| compound | space group | system | expt. | theory | remark | formation energy from the elements [eV atom⁻¹] |
|---|---|---|---|---|---|---|
| Ba2MnInF9 | P21 | - | - | PBE+U | - | -3.51 |
| AuAl | No. 11 | - | AuAl (phase not stated): formation enthalpy -18.5 kcal/mol (298 K) | revPBE+D3(BJ) | doubtful: it relaxed to a cell whose proportions differ from the given one's by over 8% | -0.38 |
| LiCuCl2 | No. 31 | - | - | GGA-PBEsol | - | -1.14 |
| ordered Ga0.75Al0.25Sb | No. 9 | - | - | SCAN | doubtful: it includes the strain energy of another functional's geometry | -0.17 |
| In3GaNSb3 | No. 25 | - | - | SCAN | doubtful: it includes the strain energy of another functional's geometry | 0.13 |
| cubic perovskite LaTiO3 | - | - | - | GGA-PBE | - | -3.20 |
| Co2TlS2 | No. 139 | - | - | rev-vdW-DF2 | - | -0.45 |
| rutile GeO2 | P42/mnm | started as Pnnm | formation enthalpy -580.2 kJ/mol (crII, 298.15 K) | PBE+D3 | doubtful: it includes the strain energy of another functional's geometry | -1.70 |
| TiTaCoAl3 | No. 38 | - | - | r2SCAN meta-GGA | doubtful: it includes the strain energy of another functional's geometry | -0.34 |
| Zn6TeS2Se3 | No. 5 | - | - | GGA-PBE | - | -0.73 |
| HfTi2MoN4 | No. 123 | - | - | GGA-PBE | doubtful: it includes the strain energy of another functional's geometry | -1.32 |
| Ga2In2AsSb3 | No. 6 | - | - | r2SCAN meta-GGA | doubtful: it includes the strain energy of another functional's geometry | -0.21 |